Computed values

formula & space group & system & theory & remark & result \\
\hline
pristine W(110) & - & dicarbonyl(methylcyclopentadienyl)(nitrosyl)molybdenum adsorbed, lateral cell area: 1.13 nm² & r2SCAN+rVV10 & the adsorbed molecule has a nearly broken bond & dipole moment change per cell upon adsorption (positive end outward = positive) 0.56 e Å; adsorption-induced work function change -0.90 eV; zero-point correction to the adsorption energy, ΔE$_{ZPE}$ -0.07 eV; harmonic adsorption entropy at 250 °C and 1 bar -263 J/(mol K) \\
a free-standing (010) film of 6 cation layers cut from monoclinic (P21/c) HfO2 & - & with 1 × (O replaced by NH) on each face per 26 Å² cell & r2SCAN+rVV10 & not checked against measurements; sensitive to the arrangement of H; the k-mesh can miss a band edge & average ionization potential of the two surfaces 6.51 eV; average electron affinity (EA) of the top and bottom surfaces 2.76 eV; calculated electronic band gap (counting any surface states) 3.75 eV \\
non-crystalline In-Ga oxide of metal composition In:Ga = 1:5 & - & O atom (bonded to 1 In and 2 Ga; 3.68 Å from the defect) at an O vacancy (charge 0; the missing O was bonded to 2 In and 2 Ga; nearest metals In at 2.0 Å, In at 2.0 Å, Ga at 2.1 Å, Ga at 2.5 Å and Ga at 3.1 Å) & LAK on r2SCAN geometries & such values missed their lab check; a learned potential made the glass & electric quadrupole coupling constant C_Q of the O-17 nucleus 5.08 MHz \\
gas-phase reaction Al(CH3)3 + SiH(NH2)3 → AlH(CH3)2 + Si(CH3)(NH2)3 & - & second reactant: a molecular model of a hydride on nitride; surface modeled: silicon nitride & transition-state theory with Eckart tunneling on ωB97M-V//ωB97X-D3(BJ) & not checked against measurements; the pair has a much lower bound form, so the molecule may stay on the site instead; another of the model's groups binds in the highest saddle, which may lie too low & log10 of the high-pressure-limit rate constant (cm³ molecule⁻¹ s⁻¹) at 100 °C -22.2; log10 of the high-pressure-limit rate constant (cm³ molecule⁻¹ s⁻¹) at 200 °C -20.9; log10 of the high-pressure-limit rate constant (cm³ molecule⁻¹ s⁻¹) at 300 °C -20.1; log10 of the high-pressure-limit rate constant (cm³ molecule⁻¹ s⁻¹) at 400 °C -19.4 \\
(Nb, N)-codoped Pbcn HfO$_{2}$ with 3.12% of the cations replaced by Nb and 1.56% of the anions by N & - & cell and ions relaxed to zero stress, single Hf$_{31}$NbO$_{63}$N SQS cell & r2SCAN+rVV10 & - & average Bader charge per Nb atom 2.75 e; average Bader charge per Hf atom 2.74 e; average Bader charge per O atom -1.37 e; average Bader charge per N atom -1.54 e \\
(CH$_{3}$)$_{3}$CNH$_{2}$ on the (111) surface of nickel & - & - & detailed balance with unit sticking on r2SCAN+rVV10//rev-vdW-DF2 & the same calculation in rev-vdW-DF2 missed its lab check on binding energies & log10 k$_{des}$ (s⁻¹) at 200 °C 3.5; log10 k$_{des}$ (s⁻¹) at 300 °C 5.9; log10 k$_{des}$ (s⁻¹) at 400 °C 7.5 \\
TaNiP & Pnma, No. 62 & r²SCAN geometry, b < a < c setting & GGA-PBEsol & - & areal ballistic conductance for transport normal to the (111) plane 0.184 ×10¹⁵ S/m² \\
non-crystalline In-Zn oxide of metal composition In:Zn = 2:1 & - & O atom (bonded to 3 In; 2.58 Å from the defect) at an O vacancy holding one H (charge -1; as H on metal; the missing O was bonded to 3 In; nearest metals In at 1.5 Å, In at 2.1 Å, In at 2.4 Å, Zn at 2.4 Å and In at 3.6 Å) & r²SCAN & such values missed their lab check; a learned potential made the glass; it may ionize in a larger cell; metals trap two of the electrons, and in HSE06 such forms are almost never as stable as charge +1; includes a lasting rearrangement of the glass & electric quadrupole coupling constant C_Q of the O-17 nucleus 4.63 MHz; EFG asymmetry parameter η 0.20 \\